Simulation summary

Calculations on Mn3Sn (P63/mmc) with r²SCAN yield a net magnetization of 2.07 Bohr magnetons per atom.
Calculations on the C1 Fe2 Si1 Th1(100) surface (No. 63) (5.8 Å film) with GGA-PBEsol yield a net magnetization of 0.26 Bohr magnetons per atom.
Calculations on orthorhombic CrAs with LDA yield a net magnetization of 1.00 Bohr magnetons per atom. Experiment gives CrAs (zincblende, F-43m) a saturation moment per atom of 1.5 μB (film, 300 K, epitaxial on GaAs(001), field in plane, SQUID magnetometry).
With GGA-PBE, we obtain for the Co1 Ru1(001) surface (No. 10) (19.1 Å film) (remark: doubtful) a net magnetization of 0.52 Bohr magnetons per atom.